Computed values

Formula & Space group & System & Method & Result \\
\hline
Bi14O16(SeO4)5 & C2 & self-trapped hole & r2SCAN & trapping energy 0.50 eV; level above valence band 1.24 eV; distortion energy 0.74 eV \\
SrB$_{2}$S$_{4}$ & P2$_{1}$/c & Si incorporated on the B sublattice, 4e position (0.47, 0.58, 0.57), grown under conditions most conducive to this defect & r2SCAN with HSE06 band edges & formation energy with Fermi level at valence band top (charge +1) -0.77 eV; formation energy with Fermi level at valence band top (charge 0) 2.10 eV; formation energy with Fermi level at valence band top (charge -1) 4.22 eV \\